| crystal | system | functional | remark | surface energy σ [J m-2] |
|---|---|---|---|---|
| MoPt2-type Pt2V | (0 0 1) facet, film 16.8 angstroms in thickness | PBEsol | doubtful: it includes the strain energy of another functional's geometry | 2.65 |